Relaxed structures from a DFT study of these cases:
- N on O's site with added H near the interface of amorphous SiO2 on amorphous InGaZnO4
- N on O's site near the interface of amorphous SiO2 on amorphous InGaZnO4

They can include metastable forms and reference structures, such as a clean host or a free molecule. Learned potentials proposed many of the starting structures, and made any amorphous part.

A periodic cell (Ga20In20NO149Si35Zn20, charge +2, net moment 1 μB), relaxed in r2SCAN:
245
Lattice="11 0 0 0 11 0 0 0 26.3236" pbc="T T T"
O 6.896 4.491 0.018
Si 9.325 10.038 0.122
O 4.714 10.229 0.143
O 7.63 9.929 0.196
O 6.709 1.846 0.396
O 9.785 0.495 0.511
Zn 8.835 2.084 0.517
O 4.638 3.712 0.548
Zn 0.451 5.731 0.533
O 1.557 7.418 0.515
Ga 6.275 0.111 0.724
O 2.131 2.433 0.677
O 2.046 10.344 0.789
In 5.422 5.754 0.9
O 9.545 5.975 0.984
O 6.617 7.454 1.177
O 10 8.977 1.182
Zn 3.025 3.815 1.884
In 8.612 7.525 1.875
Ga 0.922 8.688 1.851
In 1.864 0.954 2.144
O 9.089 3.131 2.121
O 1.091 4.652 2.122
O 6.077 10.798 2.511
Zn 4.634 9.361 2.639
O 4.352 5.369 2.669
Ga 10.707 3.552 2.827
O 2.723 8.421 2.824
O 0.01 7.437 3.075
O 0.722 10.209 3.116
O 6.035 2.84 3.23
O 3.507 10.89 3.273
O 0.508 1.996 3.412
Zn 7.878 2.45 3.389
O 3.154 2.498 3.357
Zn 3.727 6.961 3.648
O 8.162 8.531 3.671
Ga 5.585 4.517 3.811
Zn 0.817 5.809 3.776
Zn 7.411 10.282 3.858
In 4.979 1.209 3.972
O 7.051 5.622 3.951
Ga 2.255 9.809 4.11
O 8.56 0.859 4.305
O 5.141 8.232 4.262
O 10.374 4.518 4.402
In 10.63 0.511 4.62
In 9.966 8.123 4.737
O 2.457 6.059 4.841
Zn 6.84 7.388 4.88
Ga 2.43 2.233 5.048
O 1.751 0.509 5.331
In 8.54 4.917 5.315
O 6.174 10.919 5.295
O 4.772 4.601 5.48
O 7.348 3.196 5.675
O 2.596 8.977 5.712
O 10.578 9.764 5.745
O 4.124 1.858 5.834
O 8.613 6.941 5.891
Zn 5.034 9.329 5.949
O 0.179 7.011 6.116
Ga 1.938 7.342 6.138
O 1.804 3.574 6.172
In 7.768 1.181 6.343
Ga 3.136 4.895 6.34
N 10.434 1.582 6.627
Ga 5.713 3.613 6.744
Zn 10.918 3.482 6.886
O 6.222 7.995 6.936
In 1.978 10.518 7.16
O 9.463 4.805 7.34
O 2.886 6.431 7.407
Ga 4.375 1.028 7.535
Ga 9.952 6.692 7.488
O 4.195 10.184 7.526
O 8.233 10.549 7.521
O 6.005 1.889 7.566
Zn 10.169 9.776 7.638
O 10.764 0.829 7.723
O 6.544 4.99 7.757
O 3.946 3.926 7.909
Ga 7.518 8.9 7.869
O 2.64 1.258 8.218
O 8.39 2.304 8.316
O 9.175 8.171 8.333
Zn 5.677 6.723 8.388
O 1.128 9.157 8.416
Ga 2.421 3.024 8.616
Ga 7.985 4.111 8.574
O 0.653 3.472 8.806
O 0.281 6.373 8.849
Ga 6.685 1.563 9.332
In 2.207 7.105 9.336
Zn 9.652 1.36 9.443
O 4.267 7.718 9.442
O 6.809 9.101 9.586
O 5.009 0.744 9.66
Ga 10.792 4.84 9.685
In 4.746 9.675 9.703
Zn 4.866 4.253 9.794
O 6.619 3.346 9.947
O 8.943 4.91 9.967
O 3.254 3.072 10.329
Zn 1.091 9.792 10.265
O 6.216 6.138 10.418
O 7.86 0.751 10.528
O 10.397 10.738 10.55
O 3.404 5.661 10.554
In 8.405 9.627 10.816
O 2.95 10.231 10.904
In 3.45 1.222 11.193
Ga 7.889 5.889 11.187
O 1.442 8.067 11.16
O 9.784 2.483 11.331
Ga 4.715 6.777 11.319
O 0.54 5.021 11.366
Zn 2.378 4.315 11.535
O 8.948 7.351 11.597
In 7.686 2.621 11.787
Ga 10.753 1.012 11.997
O 1.431 1.709 12.027
O 4.802 8.505 12.075
O 5.677 2.104 12.165
In 0.231 6.91 12.411
O 7.569 4.621 12.525
Zn 10.507 3.896 12.579
O 7.599 9.543 12.724
In 2.783 8.963 12.822
O 4.59 5.742 13.069
O 3.647 1.058 13.315
O 9.952 10.975 13.307
O 2.222 6.892 13.442
O 2.479 4.209 13.475
Zn 8.531 7.939 13.472
Si 5.205 1.475 13.599
O 10.174 5.54 13.634
Ga 5.797 9.191 13.565
O 10.414 8.374 13.686
Zn 7.963 0.159 13.801
O 1.374 10.158 13.75
O 6.004 0.077 13.866
O 8.248 2.079 13.909
Si 3.156 5.648 13.93
O 10.83 2.643 14.025
In 6.045 4.384 13.962
In 1.967 2.152 14.075
Si 10.855 9.862 14.146
O 6.784 7.807 14.4
O 4.122 9.174 14.566
O 5.334 2.636 14.684
Si 9.459 2.55 14.919
Si 9.778 5.469 15.213
O 9.08 4.027 15.466
O 3.5 5.647 15.498
O 8.73 6.679 15.537
O 6.407 5.416 15.613
Si 7.09 6.832 15.699
O 10.332 10.032 15.672
O 2.084 2.088 16.046
O 9.716 1.542 16.142
O 0.111 5.612 16.093
Si 4.043 9.685 16.135
O 5.369 10.564 16.366
O 2.737 10.561 16.474
O 7.89 10.77 16.462
Si 9.493 0.016 16.647
O 4.447 3.719 17.03
Si 3.656 5.108 17.032
O 6.647 7.564 17.054
Si 2.471 1.024 17.174
O 4.153 8.447 17.154
Si 6.521 0.167 17.295
O 6.327 1.77 17.407
O 2.152 4.949 17.628
Si 0.629 5.493 17.62
Si 5.256 7.53 17.909
O 3.801 1.425 18.024
Si 4.988 2.525 17.958
O 4.54 6.092 17.97
O 1.274 0.921 18.247
O 0.597 6.988 18.247
O 9.932 10.771 18.161
O 10.622 4.532 18.452
O 6.503 10.529 18.78
Si 10.911 0.714 19.06
O 10.058 2.075 19.257
O 5.378 3.111 19.417
O 5.731 8.076 19.361
O 2.612 8.084 19.614
Si 10.348 3.581 19.736
Si 1.156 7.374 19.706
Si 5.873 9.599 19.945
O 3.132 4.029 20.399
O 4.342 9.959 20.353
O 0.236 0.035 20.474
O 0.159 8.4 20.461
O 1.313 6.015 20.558
O 0.668 3.492 20.652
Si 4.707 3.861 20.666
O 9.125 4.141 20.664
O 5.275 5.367 20.88
Si 3.325 8.819 20.881
Si 1.776 4.563 21.069
Si 0.589 9.715 21.322
O 6.727 9.739 21.298
O 2.16 9.58 21.703
O 4.035 7.654 21.777
O 4.941 3.002 22.016
Si 5.005 6.399 22.094
Si 8.817 3.957 22.243
O 7.528 3.024 22.478
O 6.461 6.962 22.471
O 1.927 4.678 22.668
O 10.809 9.791 22.714
Si 6.74 10.354 22.814
O 6.066 0.823 22.858
O 8.888 8.017 22.878
Si 6.105 2.421 22.967
O 10.152 3.392 22.957
O 8.53 5.382 23.031
Si 7.847 6.855 23.244
O 8.317 10.585 23.154
O 4.372 5.531 23.342
Si 9.429 9.455 23.43
Si 2.926 4.988 23.881
O 6.044 9.389 23.889
O 5.795 2.877 24.499
Si 10.56 3.371 24.526
O 2.972 3.604 24.748
O 0.724 2.275 24.765
O 2.354 6.246 24.75
O 7.576 6.881 24.86
O 9.72 9.404 25.012
O 2.98 0.831 25.116
O 2.841 9.005 25.067
O 10.891 4.854 25.151
O 9.116 3.098 25.264
Si 2.231 2.285 25.379
In 8.712 5.202 25.61
In 6.18 8.405 25.638
Si 2.756 7.495 25.699
Si 3.13 10.392 25.894
Si 5.948 3.17 26.074
O 4.312 7.218 26.18

A periodic cell (Ga20In20NO149Si35Zn20, charge +3), relaxed in r2SCAN:
245
Lattice="11 0 0 0 11 0 0 0 26.3236" pbc="T T T"
O 6.817 4.54 0.06
O 7.448 9.918 0.081
Si 9.121 10.022 0.108
O 6.611 1.878 0.44
Zn 8.788 2.108 0.467
O 4.554 3.748 0.509
Zn 0.364 5.727 0.485
O 1.41 7.49 0.492
O 9.553 0.445 0.63
O 2.154 2.471 0.623
Ga 6.143 0.132 0.687
O 1.99 10.391 0.72
In 5.266 5.785 0.854
O 9.436 6.04 0.904
O 9.722 8.932 1.2
O 6.332 7.598 1.302
Ga 0.529 8.646 1.709
Zn 3.001 3.824 1.891
In 8.368 7.383 1.925
O 9.04 3.285 1.998
O 1.075 4.672 2.041
In 1.952 0.98 2.069
Zn 5.171 8.846 2.538
O 6.02 10.664 2.46
O 3.278 8.224 2.612
Ga 10.704 3.528 2.702
O 4.419 5.284 2.705
O 0.328 1.833 3.014
O 10.997 7.372 3.06
O 0.785 9.944 3.089
Zn 7.87 2.449 3.19
O 6.013 2.723 3.302
O 3.368 10.981 3.273
O 3.054 2.578 3.42
Zn 0.887 5.769 3.735
O 8.12 8.478 3.663
Ga 2.507 9.461 3.699
Zn 7.485 10.283 3.74
Ga 5.676 4.447 3.822
Zn 3.906 6.823 3.798
O 7.146 5.571 3.923
In 4.936 1.082 3.995
O 8.584 0.907 4.115
In 10.636 0.394 4.314
O 10.505 4.42 4.347
O 5.275 8.098 4.468
In 9.974 8.176 4.693
O 2.463 6.097 4.875
Ga 2.421 2.267 5.118
Zn 6.95 7.307 5.06
O 6.268 10.867 5.212
In 8.694 4.85 5.269
O 4.82 4.531 5.488
O 2.49 9.109 5.509
O 1.239 0.913 5.561
O 7.451 3.231 5.718
O 9.915 9.989 5.663
O 3.959 1.498 5.855
O 8.725 6.867 5.856
Zn 5.193 9.322 6.032
Ga 2.003 7.461 6.128
In 7.792 1.105 6.16
O 0.221 7.316 6.159
O 1.882 3.639 6.261
Ga 3.21 4.959 6.394
Ga 5.857 3.693 6.793
Zn 0.048 3.405 6.978
In 2.159 10.692 6.994
O 6.385 8.03 7.071
N 9.751 1.823 7.2
O 9.601 4.846 7.343
O 2.936 6.539 7.392
O 6.069 1.955 7.486
Ga 9.993 6.779 7.464
O 4.234 10.142 7.515
Zn 10.387 9.842 7.558
Ga 4.501 0.987 7.657
O 6.685 5.025 7.82
O 10.489 0.84 7.932
O 4.078 4.025 7.937
O 7.618 10.873 7.881
Ga 7.552 9.039 8.071
O 9.266 8.374 8.215
O 2.759 1.308 8.337
O 8.848 2.344 8.289
O 1.202 9.393 8.286
Zn 5.789 6.725 8.46
Ga 8.161 4.127 8.554
Ga 2.592 3.102 8.664
O 0.823 3.567 8.849
O 0.308 6.488 8.843
Ga 6.913 1.201 9.154
In 2.279 7.102 9.371
O 4.364 7.669 9.463
O 5.151 0.653 9.603
Ga 10.882 4.925 9.669
Zn 9.781 1.22 9.752
O 6.939 3.079 9.783
Zn 5.204 4.083 9.832
O 6.922 8.941 9.817
In 4.856 9.596 9.858
O 9.028 4.957 9.971
Zn 1.185 9.83 10.201
O 3.487 3.136 10.364
O 6.169 5.885 10.475
O 7.978 0.623 10.593
O 3.269 5.755 10.667
O 10.522 10.642 10.796
O 3.04 10.24 10.919
In 8.536 9.529 11.048
O 1.473 8.114 11.145
In 3.512 1.238 11.162
Ga 7.913 5.818 11.227
O 9.833 2.405 11.409
O 0.569 5.028 11.374
Ga 4.704 6.696 11.363
Zn 2.409 4.278 11.554
O 8.918 7.307 11.662
In 7.713 2.472 11.78
O 1.511 1.779 12.013
O 5.666 2.089 12.122
O 4.851 8.461 12.069
Ga 10.86 1.004 12.213
In 0.327 6.904 12.436
O 7.611 4.501 12.508
Zn 10.506 3.893 12.552
In 2.812 8.997 12.825
O 7.683 9.463 12.934
O 4.633 5.696 13.101
O 3.655 1.018 13.299
O 9.948 10.956 13.445
O 2.491 4.224 13.507
O 2.282 6.911 13.453
Si 5.21 1.437 13.565
O 10.208 5.523 13.618
Zn 8.573 7.813 13.605
Ga 5.834 9.124 13.589
O 10.465 8.337 13.713
O 6.008 0.041 13.785
O 1.375 10.173 13.756
O 8.251 2.039 13.944
Zn 7.956 0.101 14.039
O 10.859 2.569 13.967
In 6.098 4.322 13.97
Si 3.193 5.652 13.955
In 2.051 2.183 14.097
Si 10.878 9.822 14.211
O 6.706 7.663 14.418
O 4.135 9.165 14.558
O 5.328 2.587 14.661
Si 9.502 2.503 14.902
Si 9.816 5.44 15.196
O 9.161 3.986 15.456
O 3.518 5.668 15.525
O 8.727 6.634 15.486
O 6.46 5.282 15.666
Si 7.075 6.732 15.72
O 10.372 9.953 15.756
O 9.794 1.506 16.127
O 2.054 2.058 16.066
O 0.136 5.64 16.076
Si 4.061 9.688 16.124
O 5.377 10.603 16.3
O 7.902 10.812 16.381
O 2.744 10.538 16.49
Si 9.522 10.998 16.658
O 4.407 3.709 17.043
Si 3.641 5.114 17.057
O 6.682 7.471 17.085
O 4.226 8.459 17.143
Si 6.521 0.191 17.249
Si 2.45 0.996 17.195
O 6.311 1.785 17.412
O 2.133 4.971 17.644
Si 0.618 5.54 17.616
Si 5.281 7.511 17.924
O 3.783 1.407 18.038
Si 4.959 2.52 17.972
O 4.526 6.093 17.997
O 0.591 7.05 18.205
O 9.863 10.806 18.201
O 1.242 0.882 18.262
O 10.576 4.609 18.442
O 6.52 10.501 18.703
Si 10.864 0.755 19.078
O 10.036 2.138 19.233
O 5.336 3.111 19.434
O 5.744 8.079 19.37
O 2.595 8.178 19.563
Si 10.291 3.651 19.719
Si 1.151 7.445 19.661
Si 5.886 9.619 19.904
O 4.361 10.002 20.322
O 3.068 4.006 20.397
O 0.147 8.452 20.433
O 0.15 0.097 20.513
O 1.338 6.077 20.493
O 0.596 3.573 20.65
Si 4.645 3.869 20.669
O 9.063 4.216 20.651
Si 3.303 8.895 20.841
O 5.178 5.389 20.872
Si 1.732 4.62 21.038
O 6.765 9.815 21.233
Si 0.555 9.76 21.316
O 3.979 7.711 21.742
O 2.14 9.668 21.658
O 4.88 3.04 22.038
Si 4.928 6.446 22.066
Si 8.752 4.015 22.227
O 7.472 3.073 22.446
O 6.403 6.979 22.423
O 1.853 4.771 22.638
O 10.783 9.764 22.721
O 6.047 0.861 22.848
Si 6.72 10.393 22.76
O 10.092 3.445 22.929
O 8.824 8.028 22.941
Si 6.064 2.457 22.959
O 8.44 5.411 23.095
O 8.288 10.608 23.163
O 4.286 5.624 23.346
Si 7.739 6.898 23.271
Si 9.394 9.473 23.44
O 5.979 9.383 23.756
Si 2.846 5.049 23.858
O 5.786 2.915 24.501
Si 10.481 3.396 24.496
O 2.91 3.642 24.683
O 0.646 2.317 24.772
O 2.229 6.257 24.781
O 7.398 6.922 24.885
O 2.887 0.867 25.015
O 2.729 9.03 25.005
O 9.682 9.454 25.033
O 10.783 4.878 25.134
O 9.026 3.101 25.211
Si 2.18 2.326 25.325
In 8.608 5.211 25.545
In 5.974 8.475 25.542
Si 2.629 7.546 25.675
Si 3.041 10.435 25.804
Si 5.887 3.204 26.077
O 4.2 7.248 26.113
O 4.65 10.285 26.279

A periodic cell (Ga20In20NO149Si35Zn20, charge +3, net moment 2 μB), relaxed in r2SCAN:
245
Lattice="11 0 0 0 11 0 0 0 26.3236" pbc="T T T"
O 6.912 4.486 0.008
O 4.743 10.219 0.141
O 7.648 9.904 0.211
Si 9.34 10.061 0.161
O 6.731 1.843 0.407
O 4.661 3.701 0.547
Zn 0.441 5.721 0.539
O 1.56 7.403 0.487
Zn 8.848 2.12 0.581
Ga 6.308 0.106 0.729
O 9.748 0.498 0.678
O 2.159 2.446 0.668
O 2.078 10.34 0.776
In 5.416 5.747 0.864
O 9.529 5.986 0.972
O 6.545 7.489 1.195
O 10.018 8.951 1.175
In 8.555 7.54 1.808
Ga 0.93 8.651 1.814
Zn 3.053 3.803 1.874
In 1.938 0.947 2.115
O 1.085 4.644 2.148
O 9.092 3.172 2.201
O 6.112 10.783 2.522
Zn 4.692 9.32 2.609
O 4.36 5.348 2.656
O 2.784 8.382 2.78
Ga 10.73 3.541 2.872
O 0.076 7.422 3.091
O 0.766 10.159 3.084
O 6.052 2.804 3.235
O 3.184 2.462 3.337
O 3.545 10.852 3.282
O 0.536 1.964 3.36
Zn 7.895 2.453 3.462
Zn 3.767 6.939 3.649
O 8.179 8.524 3.631
Ga 5.592 4.486 3.783
Zn 0.865 5.798 3.772
O 7.054 5.598 3.931
Zn 7.455 10.277 3.865
In 5.019 1.166 3.98
Ga 2.304 9.735 4.059
O 5.162 8.221 4.289
O 8.605 0.857 4.354
In 10.657 0.436 4.459
O 10.441 4.433 4.545
In 9.976 8.118 4.704
O 2.489 6.05 4.853
Zn 6.864 7.385 4.852
Ga 2.464 2.182 5.023
O 1.69 0.503 5.308
In 8.512 4.907 5.307
O 6.237 10.89 5.325
O 4.802 4.554 5.465
O 7.369 3.156 5.681
O 2.56 8.954 5.695
O 10.443 9.818 5.725
O 4.126 1.772 5.829
O 8.612 6.933 5.842
Zn 5.079 9.313 5.976
O 1.87 3.557 6.115
O 0.169 7.031 6.119
Ga 1.937 7.312 6.147
Ga 3.188 4.885 6.331
In 7.775 1.147 6.392
N 10.414 1.692 6.636
Zn 0.002 3.745 6.646
Ga 5.74 3.597 6.754
O 6.244 8.006 6.989
In 2.018 10.508 7.116
O 9.45 4.806 7.321
O 2.873 6.399 7.419
Ga 9.923 6.681 7.474
O 4.187 10.159 7.527
Ga 4.373 1.007 7.567
O 10.799 1.019 7.61
O 6.007 1.869 7.583
Zn 10.163 9.673 7.643
O 8.318 10.56 7.626
O 6.572 4.98 7.743
O 3.965 3.903 7.894
Ga 7.512 8.926 7.939
O 2.616 1.252 8.189
O 9.128 8.106 8.344
O 8.389 2.285 8.354
Zn 5.718 6.717 8.425
O 0.984 9.301 8.374
Ga 2.402 3.022 8.57
Ga 7.981 4.092 8.598
O 0.655 3.544 8.655
O 0.279 6.394 8.831
Ga 6.619 1.571 9.383
In 2.226 7.004 9.38
O 4.249 7.698 9.447
Zn 9.502 1.31 9.566
Ga 10.791 4.838 9.638
O 6.797 9.136 9.645
O 4.95 0.735 9.65
Zn 4.831 4.222 9.811
In 4.72 9.652 9.758
O 6.594 3.357 9.957
O 8.946 4.919 9.962
O 3.198 3.056 10.296
Zn 1.039 9.784 10.259
O 6.233 6.168 10.419
O 7.768 0.749 10.598
O 3.433 5.617 10.576
O 10.344 10.758 10.58
In 8.367 9.63 10.928
O 2.901 10.222 10.898
O 1.42 8.052 11.12
In 3.373 1.217 11.186
Ga 7.894 5.888 11.199
O 0.53 5.014 11.327
Ga 4.729 6.764 11.345
O 9.73 2.475 11.354
Zn 2.351 4.281 11.541
O 8.934 7.361 11.628
In 7.639 2.612 11.852
O 1.389 1.744 12.023
Ga 10.718 1.03 12.065
O 5.608 2.137 12.149
O 4.787 8.518 12.058
In 0.207 6.915 12.392
O 7.546 4.626 12.539
Zn 10.486 3.904 12.556
In 2.761 8.968 12.825
O 7.6 9.527 12.838
O 4.581 5.751 13.075
O 3.594 1.056 13.3
O 9.903 10.966 13.336
O 2.209 6.899 13.418
O 2.46 4.219 13.475
Zn 8.521 7.899 13.54
Si 5.15 1.481 13.578
O 10.184 5.534 13.623
Ga 5.774 9.179 13.578
O 10.414 8.367 13.696
O 1.342 10.179 13.713
O 5.952 0.085 13.818
Si 3.139 5.659 13.928
Zn 7.911 0.142 13.979
O 8.21 2.074 13.951
O 10.797 2.627 13.994
In 6.014 4.384 13.986
In 1.945 2.17 14.088
Si 10.837 9.861 14.152
O 6.703 7.74 14.386
O 4.094 9.169 14.561
O 5.282 2.63 14.674
Si 9.445 2.557 14.925
Si 9.777 5.48 15.202
O 9.089 4.038 15.466
O 3.493 5.655 15.493
O 8.704 6.689 15.477
O 6.418 5.366 15.655
Si 7.057 6.805 15.697
O 10.349 10.033 15.69
O 9.734 1.554 16.145
O 2.056 2.097 16.055
O 0.092 5.652 16.097
Si 4.032 9.687 16.131
O 5.374 10.556 16.33
O 7.889 10.801 16.385
O 2.732 10.573 16.463
Si 9.501 0.029 16.645
O 4.426 3.72 17.026
Si 3.64 5.113 17.032
O 6.639 7.556 17.047
Si 2.453 1.028 17.178
O 4.152 8.458 17.155
Si 6.516 0.171 17.264
O 6.31 1.768 17.384
O 2.134 4.955 17.615
Si 0.617 5.516 17.624
Si 5.25 7.531 17.909
O 3.786 1.428 18.023
Si 4.976 2.528 17.952
O 4.526 6.097 17.965
O 1.248 0.905 18.239
O 9.885 10.794 18.172
O 0.608 7.01 18.251
O 10.607 4.559 18.455
O 6.531 10.512 18.736
Si 10.887 0.728 19.067
O 10.047 2.097 19.26
O 5.388 3.115 19.404
O 5.741 8.076 19.355
O 2.634 8.094 19.615
Si 10.347 3.603 19.74
Si 1.176 7.388 19.71
Si 5.897 9.604 19.923
O 4.369 9.977 20.332
O 3.145 4.032 20.374
O 0.216 0.046 20.477
O 0.182 8.411 20.469
O 0.676 3.501 20.639
O 1.334 6.023 20.553
Si 4.72 3.875 20.652
O 9.141 4.173 20.689
O 5.281 5.385 20.865
Si 3.349 8.843 20.872
Si 1.792 4.565 21.051
Si 0.607 9.732 21.321
O 6.758 9.748 21.272
O 2.185 9.616 21.684
O 4.067 7.685 21.776
O 4.955 3.027 22.01
Si 5.026 6.418 22.082
Si 8.834 3.978 22.265
O 7.538 3.058 22.496
O 6.492 6.962 22.467
O 1.949 4.661 22.65
O 10.841 9.799 22.721
O 6.085 0.837 22.818
Si 6.763 10.37 22.786
O 8.913 8.04 22.948
Si 6.115 2.432 22.956
O 10.162 3.394 22.979
O 8.558 5.398 23.087
O 8.337 10.608 23.136
O 4.388 5.55 23.331
Si 7.86 6.878 23.274
Si 9.458 9.498 23.445
Si 2.943 4.995 23.857
O 6.065 9.411 23.868
O 5.803 2.855 24.499
Si 10.582 3.354 24.543
O 2.995 3.62 24.743
O 2.345 6.255 24.708
O 0.753 2.263 24.767
O 7.56 6.896 24.889
O 9.772 9.527 25.028
O 3.021 0.84 25.117
O 2.858 9.009 25.052
O 10.909 4.838 25.169
O 9.148 3.074 25.3
Si 2.264 2.294 25.367
In 8.725 5.193 25.581
In 6.15 8.42 25.613
Si 2.755 7.491 25.663
Si 3.159 10.392 25.878
Si 5.969 3.158 26.067
O 4.308 7.203 26.143

A periodic cell (Ga20In20NO149Si35Zn20, charge +1), relaxed in r2SCAN:
245
Lattice="11 0 0 0 11 0 0 0 26.3236" pbc="T T T"
Si 9.335 10.04 0.124
O 4.769 10.247 0.061
O 7.642 9.918 0.187
O 6.732 1.846 0.421
O 9.781 0.506 0.485
O 1.558 7.431 0.519
Zn 8.851 2.104 0.587
O 4.657 3.701 0.571
Zn 0.439 5.744 0.584
Ga 6.299 0.106 0.744
O 2.184 2.456 0.708
O 2.118 10.376 0.797
In 5.409 5.75 0.898
O 9.53 6.004 0.982
O 6.592 7.457 1.17
O 10.005 8.986 1.195
Zn 3.017 3.822 1.95
In 8.584 7.548 1.865
Ga 0.933 8.659 1.898
In 1.915 0.952 2.166
O 9.04 3.199 2.164
O 1.059 4.657 2.169
O 6.089 10.743 2.513
O 4.335 5.35 2.669
Zn 4.675 9.325 2.719
O 2.748 8.406 2.846
Ga 10.69 3.529 2.852
O 0.012 7.4 3.083
O 0.759 10.178 3.123
O 6.012 2.8 3.227
O 0.454 1.932 3.283
O 3.546 10.887 3.291
Zn 7.865 2.419 3.435
O 3.14 2.514 3.439
Zn 3.717 6.93 3.679
O 8.148 8.501 3.672
Ga 5.572 4.48 3.806
O 7.036 5.588 3.94
Zn 0.784 5.781 3.857
Zn 7.424 10.263 3.903
In 5.031 1.161 4.042
Ga 2.285 9.812 4.133
O 8.562 0.814 4.244
O 5.134 8.175 4.312
O 10.397 4.404 4.517
In 10.651 0.52 4.612
In 9.958 8.117 4.732
O 2.454 6.026 4.874
Zn 6.839 7.356 4.901
Ga 2.522 2.218 5.152
O 1.811 0.513 5.318
In 8.491 4.883 5.334
O 6.174 10.854 5.316
O 4.775 4.56 5.475
O 7.342 3.137 5.663
O 2.594 8.984 5.736
O 10.594 9.742 5.731
O 4.213 1.869 5.924
O 8.615 6.905 5.86
Zn 5.055 9.307 6.01
O 0.187 6.956 6.068
Ga 1.934 7.354 6.161
O 1.847 3.523 6.331
In 8.012 1.215 6.44
Ga 3.176 4.917 6.365
N 10.237 1.552 6.481
Zn 10.825 3.416 6.644
Ga 5.694 3.51 6.734
O 6.235 7.947 6.975
In 1.912 10.546 7.18
O 9.444 4.764 7.332
O 2.929 6.454 7.405
Ga 9.969 6.641 7.46
O 10.853 0.748 7.625
Ga 4.447 0.971 7.637
O 6.087 1.831 7.624
Zn 10.109 9.811 7.622
O 4.201 10.148 7.582
O 8.191 10.509 7.604
O 6.538 4.943 7.704
O 3.946 3.913 7.907
Ga 7.524 8.844 7.924
O 2.671 1.228 8.255
O 9.209 8.122 8.293
Zn 5.678 6.661 8.403
O 1.168 9.069 8.396
O 8.415 2.296 8.535
Ga 2.334 3.011 8.469
Ga 7.939 4.108 8.609
O 0.501 3.29 8.827
O 0.348 6.257 8.762
Zn 10.125 1.705 9.222
In 2.217 7.113 9.324
Ga 6.74 1.559 9.415
O 4.28 7.701 9.452
O 6.833 9.113 9.638
O 5.001 0.75 9.721
Ga 10.765 4.791 9.652
Zn 4.784 4.179 9.792
In 4.757 9.656 9.755
O 6.558 3.379 9.958
O 8.927 4.948 9.953
O 3.119 3.071 10.246
Zn 1.006 9.736 10.223
O 6.269 6.206 10.416
O 3.436 5.635 10.533
O 10.373 10.793 10.469
O 7.654 0.791 10.84
In 8.393 9.794 10.82
O 2.879 10.188 10.86
In 3.254 1.197 11.053
O 1.404 8.042 11.135
Ga 7.918 5.938 11.206
O 9.807 2.539 11.293
O 0.531 5.025 11.32
Ga 4.737 6.767 11.303
Zn 2.366 4.33 11.506
O 9.023 7.347 11.635
In 7.732 2.746 11.779
Ga 10.686 1.016 11.929
O 1.357 1.711 11.999
O 4.775 8.521 12.037
O 5.716 2.517 12.372
In 0.169 6.915 12.376
Zn 10.578 3.884 12.582
O 7.611 4.706 12.565
O 7.598 9.52 12.73
In 2.747 8.953 12.788
O 3.631 1.14 13.145
O 4.563 5.75 13.057
O 9.926 10.965 13.243
O 2.448 4.219 13.447
O 2.196 6.905 13.424
Zn 8.525 7.945 13.488
Ga 5.784 9.221 13.507
Zn 7.916 0.229 13.645
Si 5.149 1.561 13.588
O 10.243 5.51 13.647
O 5.956 0.144 13.675
O 10.423 8.382 13.709
O 1.365 10.192 13.719
O 8.251 2.107 13.922
In 5.963 4.271 13.89
Si 3.128 5.659 13.906
In 1.963 2.143 14.037
O 10.834 2.636 14.043
Si 10.846 9.885 14.115
O 6.714 7.809 14.363
O 4.112 9.226 14.518
O 5.167 2.574 14.819
Si 9.46 2.564 14.932
Si 9.765 5.476 15.195
O 8.677 6.673 15.436
O 9.086 4.037 15.485
O 6.363 5.365 15.512
O 3.445 5.647 15.486
Si 7.028 6.787 15.613
O 10.343 10.089 15.643
O 2.08 2.104 16.014
O 0.053 5.668 16.132
Si 4.061 9.732 16.084
O 9.708 1.576 16.174
O 5.389 10.624 16.279
O 2.747 10.589 16.445
O 7.897 10.78 16.477
Si 9.495 0.039 16.637
Si 3.611 5.13 17.024
O 6.631 7.486 17.008
Si 2.477 1.05 17.145
O 4.432 3.765 17.079
O 4.191 8.51 17.118
Si 6.518 0.202 17.26
O 6.339 1.803 17.401
O 2.111 4.951 17.627
Si 0.592 5.507 17.639
Si 4.991 2.544 17.95
Si 5.252 7.544 17.868
O 3.809 1.438 17.998
O 4.465 6.146 17.955
O 9.956 10.772 18.147
O 1.288 0.947 18.231
O 0.581 6.996 18.281
O 10.599 4.541 18.485
O 6.459 10.55 18.74
Si 10.931 0.714 19.047
O 10.071 2.066 19.277
O 5.742 8.089 19.319
O 5.386 3.089 19.428
O 2.613 8.1 19.617
Si 1.167 7.373 19.727
Si 10.345 3.574 19.759
Si 5.873 9.608 19.912
O 3.133 3.984 20.41
O 4.349 9.963 20.353
O 0.272 0.019 20.453
O 0.171 8.383 20.503
O 1.356 6.01 20.566
O 0.665 3.497 20.675
Si 4.713 3.841 20.672
O 9.124 4.119 20.701
O 5.256 5.358 20.869
Si 3.337 8.823 20.884
Si 1.791 4.551 21.08
Si 0.606 9.716 21.332
O 6.747 9.751 21.255
O 2.177 9.579 21.719
O 4.058 7.657 21.768
O 4.963 3.003 22.032
Si 5.02 6.396 22.085
Si 8.831 3.945 22.284
O 6.492 6.937 22.434
O 7.545 3.011 22.526
O 1.947 4.674 22.677
O 10.818 9.811 22.717
O 6.073 0.806 22.849
Si 6.751 10.338 22.785
O 8.909 8.01 22.88
Si 6.114 2.403 22.988
O 10.169 3.391 23
O 8.544 5.378 23.062
O 8.325 10.575 23.14
Si 7.856 6.857 23.25
O 4.387 5.546 23.345
Si 9.441 9.453 23.433
O 6.066 9.343 23.837
Si 2.937 5.017 23.889
O 5.791 2.838 24.521
Si 10.581 3.384 24.571
O 2.35 6.292 24.72
O 0.755 2.301 24.807
O 2.99 3.649 24.776
O 7.565 6.894 24.858
O 9.734 9.402 25.014
O 3.011 0.869 25.114
O 2.847 9.031 25.066
O 10.908 4.873 25.18
O 9.143 3.107 25.315
Si 2.268 2.318 25.41
In 8.713 5.213 25.615
In 6.16 8.426 25.633
Si 2.75 7.521 25.698
Si 3.169 10.421 25.884
Si 5.961 3.159 26.092
O 4.303 7.221 26.174
O 6.892 4.499 26.32
